According to MACE-MPA-0 (machine-learned potential), TaMo3N4 [P-3m1] has a bulk modulus of 420 GPa.

At the DFT-PBEsol level, monoclinic Sr2Cu2ZrSe5 [C2/m] shows a bulk modulus of 54 GPa.

According to DFT-PBEsol, rhombohedral Ti2GaC [R3m] has a bulk modulus of 149 GPa.

According to DFT-PBEsol, Fe6SnGe [P4/mmm] has a bulk modulus of 193 GPa.

According to PET-OMat-S (machine-learned potential), TaNbIr4Al6 [I4/mmm] has a bulk modulus of 191 GPa.

At the DFT-PBEsol level, tetragonal ZrAl2Si [I4/mmm] shows a bulk modulus of 118 GPa.

At the rVV10 level, trigonal HgAlSBr [P3m1] shows a bulk modulus of 23 GPa.

According to PET-MAD-S 1.6 (machine-learned potential), orthorhombic SrCuZn2Ga [Imm2] has a bulk modulus of 60 GPa.

According to DFT-PBEsol, trigonal CaPbSO6 [P312] has a bulk modulus of 105 GPa.

According to DFT-PBEsol, tetragonal AuBiOTe [P4/nmm] has a bulk modulus of 81 GPa.

According to MACE-MPA-0+D3(BJ) (machine-learned potential), monoclinic Ba3Sr3Te2Se4 [C2] has a bulk modulus of 39 GPa.

According to DFT-PBEsol, orthorhombic NbMoAs2 [Imm2] has a bulk modulus of 190 GPa.

According to PET-MAD-S 1.6 (machine-learned potential), Na5H4F [R-3m] has a bulk modulus of 24 GPa.

According to PET-OMat-S (machine-learned potential), hexagonal NiCo2Sn2 [P-6m2] (remark: not the ground state) has a bulk modulus of 123 GPa.

At the DFT-PBEsol level, LiZrIrSi [F-43m] shows a bulk modulus of 172 GPa.

At the PET-OMAD-S (machine-learned potential) level, tetragonal ScPt2Ga [P4/mmm] shows a bulk modulus of 157 GPa.

At the DFT-HSE06 level, rhombohedral Mo2VC2 [R-3m] shows a bulk modulus of 316 GPa.

According to DFT-PBEsol, rhombohedral MgCd2Hg2S5 [R3m] has a bulk modulus of 60 GPa.

At the DFT-HSE06 level, rhombohedral Mo2NiAl3 [R-3m] shows a bulk modulus of 192 GPa.

At the SevenNet-0 (machine-learned potential) level, monoclinic Ca4SOF4 [C2/m] shows a bulk modulus of 72 GPa.

At the DFT-PBEsol level, Ti2Ir3Al [P4/mmm] shows a bulk modulus of 248 GPa.

At the SevenNet-0 (machine-learned potential) level, rhombohedral AgAlF6 [R-3] shows a bulk modulus of 32 GPa.

According to PET-OMat-S+D3(BJ) (machine-learned potential), triclinic Y2Cl2I3Br [P1] has a bulk modulus of 10 GPa.

According to DFT-PBEsol, orthorhombic Ti2TaCu3 [Pmmm] has a bulk modulus of 156 GPa.